Calculated properties

r²SCAN gives a neutral Ni-on-Al antisite in Zr2Ir2NiCuAl2 in P-4m2 (32-atom cell) a density of states within about 0.4 eV of the Fermi energy of 0.635 states/eV per atom.

r2SCAN+SOC gives Hf substituting for La (next to 4 Ag, 6 La and 4 Mg) in Mg2La3Ag in C2/m (1 in 12) a density of states within about 0.4 eV of the Fermi energy of 0.996 states/eV per atom.

r2SCAN+SOC gives a B-for-C substitution (site 4 of 6) in Sn2Si5C6Ge in R3m, No. 160 (1 in every 18 substituted) a density of states within about 0.4 eV of the Fermi energy of 0.050 states/eV per atom.

GGA-PBEsol gives a Zn-for-Al substitution in Ce3AlC in Pm-3m, No. 221 (1 in every 8 substituted) a density of states within about 0.4 eV of the Fermi energy of 2.932 states/eV per atom, a spin polarization near EF of 21.63 % and a maximum spin magnetic moment on a single atom of 0.277 Bohr magnetons.

GGA-PBEsol predicts that a Cu-for-Ti substitution in β-Ti3Au (1 in every 24 substituted) has a density of states within about 0.4 eV of the Fermi energy of 1.069 states/eV per atom.

HSE06 gives a Te-for-S substitution (next to 3 Nb) in a sheet of NiNb2S4Se2 (1 in every 12 substituted) a density of states within about 0.4 eV of the Fermi energy of 0.130 states/eV per atom.

rMS-RPBEl predicts that a W-for-Pd substitution (next to 5 Pd and 5 Ti) in Ti3Pd5 in P4/mmm, No. 123 (1 in every 20 substituted) has a density of states within about 0.4 eV of the Fermi energy of 0.806 states/eV per atom.

r²SCAN predicts that Ta substituting for Nb in NbRh2Pt in P4/mmm (1 in 8) has a density of states within about 0.4 eV of the Fermi energy of 0.554 states/eV per atom.

rev-vdW-DF2 predicts that a Pb-for-In substitution in La4InTe3 in I4/mmm, No. 139 (1 in every 4 substituted) has a density of states within about 0.4 eV of the Fermi energy of 0.440 states/eV per atom.

LDA predicts that a neutral vacant O site (4-fold site) in RuAgO3 in Pmmm, No. 47 (calculated in a cell of 30 atoms) has a density of states within about 0.4 eV of the Fermi energy of 0.555 states/eV per atom.

r²SCAN predicts that a Pb-for-Bi substitution in AgBiSTe in P4/nmm, No. 129 (1 in every 8 substituted) has a density of states within about 0.4 eV of the Fermi energy of 0.382 states/eV per atom.

AM05 gives Ba4In2Te3Se5 in P1, No. 1 a density of states within about 0.4 eV of the Fermi energy of 0.081 states/eV per atom.